Calculated properties

| crystal | system | theory | remark | nuclear quadrupole coupling constant C_Q of ¹⁷O [MHz] |
|---|---|---|---|---|
| amorphous InGaZnO4 (cooled at 270 K/ps) | O atom (bonded to 3 In and 1 Zn; 3.53 Å from the defect) at interstitial H (charge +1; as a hydroxyl; nearest metals In at 2.5 Å, Zn at 2.5 Å, Zn at 2.7 Å, Zn at 2.7 Å and In at 2.7 Å) | HSE06 on r2SCAN geometries | such values missed their lab check; a learned potential made the glass | 1.84 |